Calculated properties

Crystal & Symmetry & Case & Theory & Energy position of the topmost occupied 4f state from r²SCAN+U [eV] & r2SCAN+U energy of the lowest unoccupied 4f state [eV] \\
\hline
BaGdPd$_{2}$P$_{2}$ & P6$_{3}$/mmc & U: 5, valence: 3 & r²SCAN+U, with Gd³⁺ and U = 5 eV & -8.0 & 3.8 \\
Eu2AsI & R-3m & U: 2, valence: 2 & r²SCAN+U, with Eu²⁺ and U = 2 eV & 0.7 & 8.2 \\